formula; case; functional; remark; result
Mo(CO)₂(NO)* on Mo(110); -; rev-vdW-DF2; some starts fell apart, so it may be short-lived; "net atoms-in-molecules (AIM) charge of the adsorbate -2.69 e; adsorption-induced work function change at a coverage of one adsorbate per 1.12 nm² 0.03 eV; highest-frequency harmonic mode of the adsorbate 1276 cm-1"
GeBr₄-adsorbed hydroxylated α-Al₂O₃ (0001) surface, 15.3 bridging OH groups/nm²; coverage 0.73 per nm², intact; r2SCAN+rVV10; -; "net QTAIM charge of the adsorbate 0.03 e; vacuum level shift upon adsorption -0.02 eV"
adsorbed MoO(OH)Br₂ on Si-terminated tetragonal MoSi₂(112); -; rev-vdW-DF2; the surface itself rearranges; "net atoms-in-molecules (AIM) charge of the adsorbate -2.39 e; adsorption-induced work function change at a coverage of one adsorbate per 1.24 nm² 0.44 eV; highest-frequency harmonic mode of the adsorbate 3352 cm-1"
SiMe3Cl adsorbed on Si(100)-(2×1), with one F on each dimer atom; coverage 0.85 per nm², intact; r2SCAN+rVV10; -; "net QTAIM charge of the adsorbate 0.07 e; vacuum level shift upon adsorption -0.92 eV"
Co(CO)(NO)* on Co(0001); -; rev-vdW-DF2; a ligand is bound by another atom than usual; "net atoms-in-molecules (AIM) charge of the adsorbate -1.04 e; adsorption-induced work function change at a coverage of one adsorbate per 0.85 nm² 0.01 eV; highest-frequency harmonic mode of the adsorbate 1378 cm-1"
HCO on N-terminated ε-TaN(101̄1); -; rev-vdW-DF2; -; "net atoms-in-molecules (AIM) charge of the adsorbate -1.31 e; adsorption-induced work function change at a coverage of one adsorbate per 1.12 nm² -0.03 eV; highest-frequency harmonic mode of the adsorbate 2976 cm-1"
SiH3SiH adsorbed on Si-terminated C54-TiSi2(111); -; rev-vdW-DF2; -; "net atoms-in-molecules (AIM) charge of the adsorbate -0.08 e; adsorption-induced work function change at a coverage of one adsorbate per 1.36 nm² -0.12 eV; highest-frequency harmonic mode of the adsorbate 2151 cm-1"
Al₂Cl₆ on α-cristobalite SiO₂(101) with 4.9 single silanols per nm²; coverage 0.61 per nm², intact; r2SCAN+rVV10; "partly dissociated, with a bond stretched by over 18%; at best metastable, as a reacted form is lower in r2SCAN+rVV10"; "net QTAIM charge of the adsorbate 0.04 e; vacuum level shift upon adsorption 0.64 eV"
CHCHCHCHCCHO* on Ir(211); -; rev-vdW-DF2; -; "net atoms-in-molecules (AIM) charge of the adsorbate -0.63 e; adsorption-induced work function change at a coverage of one adsorbate per 1.09 nm² -0.88 eV; highest-frequency harmonic mode of the adsorbate 3064 cm-1"
SiH₂I* on Cu(111); -; rev-vdW-DF2; -; "net atoms-in-molecules (AIM) charge of the adsorbate -0.03 e; adsorption-induced work function change at a coverage of one adsorbate per 0.9 nm² -0.30 eV; highest-frequency harmonic mode of the adsorbate 2093 cm-1"
N₂O on O-terminated TiN(111), with 1 ML O in the next-layer N sites and 1/3 of the O atoms capped by H; coverage 1.08 per nm², intact; r2SCAN+rVV10; "an idealized termination; at best metastable, as a reacted form is lower in r2SCAN+rVV10"; "net QTAIM charge of the adsorbate 0.00 e; ΔΦ_ads -0.05 eV"
BCl₃ on an otherwise clean Ru(0001) surface; coverage 0.99 per nm², intact; r2SCAN+rVV10; at best metastable, as a reacted form is lower in r2SCAN+rVV10; "net QTAIM charge of the adsorbate -0.58 e; ΔΦ_ads -0.32 eV"
Zr(NEtMe)4 adsorbed on bare bixbyite In2O3(111); coverage 0.56 per nm², intact; r2SCAN+rVV10; -; "net QTAIM charge of the adsorbate 0.19 e; vacuum level shift upon adsorption -0.85 eV"
C2H6 adsorbed on bare W(110); coverage 0.88 per nm², intact; r2SCAN+rVV10; -; "net QTAIM charge of the adsorbate -0.04 e; ΔΦ_ads -0.45 eV"
iPrOH adsorbed on fluorinated monoclinic HfO2(-111), with 18.3 F per nm²; coverage 0.76 per nm², intact; r2SCAN+rVV10; "the surface is metastable, as it has a lower form; a bond of the surface opens"; "net QTAIM charge of the adsorbate 0.11 e; vacuum level shift upon adsorption -0.69 eV"
CHNH* on Si-terminated HfSi(210) (cell axes b < c < a); -; rev-vdW-DF2; -; "net atoms-in-molecules (AIM) charge of the adsorbate -1.42 e; adsorption-induced work function change at a coverage of one adsorbate per 1.07 nm² -0.27 eV; highest-frequency harmonic mode of the adsorbate 3346 cm-1"
SiHN(C(CH3)(NCH3))(CH3) adsorbed on Si-terminated CoSi2(111); -; rev-vdW-DF2; -; "net atoms-in-molecules (AIM) charge of the adsorbate -0.09 e; adsorption-induced work function change at a coverage of one adsorbate per 1.12 nm² -1.61 eV; highest-frequency harmonic mode of the adsorbate 3063 cm-1"
Ti(NMe2)4 adsorbed on bare Ni(111); coverage 1.20 per nm², intact; r2SCAN+rVV10; -; "net QTAIM charge of the adsorbate -0.10 e; ΔΦ_ads -1.98 eV; absolute Hirshfeld spin moment of the adsorbate 0.04 μ_B"
NH₂ on the GaN(0001) surface with 3/4 ML OH and 1/4 ML H₂O on the top Ga atoms; coverage 0.95 per nm², intact; r2SCAN+rVV10; "the slab has an unscreened polarization field; the surface is metastable, as it has a lower form"; "net QTAIM charge of the adsorbate 0.00 e; vacuum level shift upon adsorption -0.14 eV; absolute Hirshfeld spin moment of the adsorbate 0.92 μ_B"
CH3C(CH2)CH2 adsorbed on Al-terminated Al3Ta(110); -; rev-vdW-DF2; -; "net atoms-in-molecules (AIM) charge of the adsorbate -0.83 e; adsorption-induced work function change at a coverage of one adsorbate per 1.4 nm² -0.22 eV; highest-frequency harmonic mode of the adsorbate 3080 cm-1"
Ti(CH3CH(CH3)O) adsorbed on Al-terminated Al3Ti(110); -; rev-vdW-DF2; -; "net atoms-in-molecules (AIM) charge of the adsorbate 0.61 e; adsorption-induced work function change at a coverage of one adsorbate per 1.4 nm² -0.32 eV; highest-frequency harmonic mode of the adsorbate 3023 cm-1"